Computed values

CdGePAs [C2], Sb substituting for Ge, 1 in 10 / LDA (remark: doubtful: it includes the strain energy of another functional's geometry) / substitution energy E_sub 1.08 eV
CdHgSTe [R3m, no. 160], P(S), 1 in 7 / PET-OMAD-S (machine-learned potential) / substitution energy E_sub 0.98 eV
In6Al2P5Sb3 [Pm], Ga substituting for In (site 5 of 6), 1 in 12 / LDA (remark: doubtful: it includes the strain energy of another functional's geometry) / substitution energy E_sub 0.02 eV
Mo7V [P4/mmm, no. 123], W(Mo) (site 2 of 4), 1 in 28 / BEEF-vdW (remark: doubtful: it includes the strain energy of another functional's geometry) / substitution energy E_sub -0.02 eV
Ge3S2Se [P21/m, no. 11], P(S) (site 2 of 2), 1 in 8 / r2SCAN+rVV10 / substitution energy E_sub 1.06 eV
PtLa2N2 [I4/mmm, no. 139], As(N), 1 in 10 / SOGGA / substitution energy E_sub 1.96 eV
Bi4Ti [C2/c, no. 15], Zr(Ti), 1 in 6 / HSE06 / substitution energy E_sub -0.14 eV
Ga2Mo2C [P63/mmc, no. 194], Ge(Ga), 1 in 16 / rev-vdW-DF2 (remark: doubtful: it includes the strain energy of another functional's geometry) / substitution energy E_sub 0.07 eV